Computed values

Q: What does r²SCAN+rVV10 with HSE06 band edges give for a vertical CH/MgAl2S4 heterostructure of monolayers (remark: this method failed a lab check: barrier for holes)?
A: The hole barrier from the lower sheet into the upper is -0.588 eV.